Computed values

Crystal; Theory; Remark; Result
one Ag adatom on Si(111):Cl (one Cl on each surface Si); transition-state theory on rev-vdW-DF2 with r2SCAN+rVV10's prefactor; the same calculation in r2SCAN+rVV10 missed its lab check on barriers; "Γ_hop per path in the easiest direction at 25 °C 2.1e+10 s⁻¹; Γ_hop per path in the easiest direction at 100 °C 5e+10 s⁻¹"
single Pt adatom on Au(111) with both in-plane lattice constants reduced by 1.5%; transition-state theory on RPBE with r2SCAN+rVV10's prefactor; "not checked against measurements; only a scale, as the barrier is under 3 kT"; "Γ_hop per path in the easiest direction at 250 °C 2.1e+11 s⁻¹; Γ_hop per path in the easiest direction at 400 °C 3.5e+11 s⁻¹"